Q: What does r²SCAN on HSE06 geometries give for Mg on Al's site next to Y on Al's site in wurtzite AlN (space group P63mc) (charge +1, spin 1, about C1 symmetry, nucleus: N with 3 Al at 1.90 to 1.94 Å and 1 Mg at 2.11 Å, 3.09 Å from the atom with the most spin) (remark: in a test radical the isotropic part was over 25% off the all-electron value)?
A: The ¹⁴N isotropic hyperfine coupling constant is 16.7 MHz and the axial part b of the ¹⁴N hyperfine interaction (A∥ = a_iso + 2b) is 14.4 MHz.